Computed values

formula & space group & theory & V/N [Å³/atom] \\
\hline
CsRbHfF6 & Cc & DFT (r2SCAN) & 16.7 \\
monoclinic SnB6O4N4 & C2 & DFT (r2SCAN) & 10.7 \\